Calculated properties

According to GGA-PBEsol, ordered AlAs<sub>0.8</sub>Sb<sub>0.2</sub> (R3m) has a cell volume per atom of 24.0 Å³ per atom.

According to HISS, ordered Ta<sub>0.5</sub>Nb<sub>1.5</sub>Ni (Amm2) has a cell volume per atom of 15.2 Å³ per atom.

At the HSE06 level, Ta<sub>2</sub>ZrN (P4/nmm) shows a cell volume per atom of 15.3 Å³ per atom.

At the OFR2 level, PbPdBaSi<sub>2</sub> (I4mm) shows a cell volume per atom of 22.8 Å³ per atom.